Relaxed structures from a DFT study of the aqueous cleavage of the Ge-O bond of Ge(OH)3-OSiH3 (a cluster model of SiGe's oxide) by F⁻; 1 further explicit water

They can include metastable forms and fragments. Learned potentials proposed many of the starting structures.

The reactants' complex (1 F, 1 Ge, 8 H, 5 O and 1 Si atoms, charge -1, singlet), relaxed in B3LYP-D4 in a continuum of water:
16
pbc="F F F"
O 0.84 1.824 0.224
Ge 0.387 0.78 -1.134
O 1.407 -0.642 -1.31
O 0.381 1.737 -2.626
O -1.324 0.317 -0.986
Si -2.212 -0.758 -0.107
F 1.789 -1.76 0.879
O 1.021 0.169 2.346
H 0.912 1.281 1.06
H 1.576 -1.118 -0.411
H 1.262 2.075 -2.854
H -1.785 -2.151 -0.392
H -2.059 -0.5 1.348
H -3.63 -0.582 -0.497
H 0.122 -0.034 2.646
H 1.312 -0.638 1.813

The products' complex (1 F, 1 Ge, 8 H, 5 O and 1 Si atoms, charge -1, singlet), relaxed in B3LYP-D4 in a continuum of water:
16
pbc="F F F"
O 1.383 -0.146 -0.928
Ge 1.147 0.606 0.702
O 2.445 0.4 1.947
O -0.315 1.614 1.039
O -2.074 -1.391 0.128
Si -2.251 -0.984 -1.457
F 2.037 2.169 0.075
O 0.204 -0.88 1.335
H 1.875 0.468 -1.496
H 3.116 1.09 1.826
H -0.134 2.53 0.778
H -1.322 -1.744 -2.335
H -3.647 -1.32 -1.829
H -2.022 0.467 -1.689
H -1.196 -1.201 0.581
H 0.755 -1.676 1.324

An intermediate (1 F, 1 Ge, 8 H, 5 O and 1 Si atoms, charge -1, singlet), relaxed in B3LYP-D4 in a continuum of water:
16
pbc="F F F"
O -0.297 0.171 2.144
Ge 0.5 0.864 0.678
O -0.4 2.075 -0.318
O 2.209 0.429 0.279
O -0.139 -0.517 -0.428
Si 0.618 -1.663 -1.316
F 1.131 2.259 1.774
O -2.88 -0.583 -0.313
H -0.77 -0.637 1.889
H -0.262 2.958 0.06
H 2.814 1.027 0.746
H 1.464 -1.079 -2.39
H -0.432 -2.498 -1.958
H 1.471 -2.553 -0.485
H -3.132 0.297 0.002
H -1.894 -0.549 -0.364
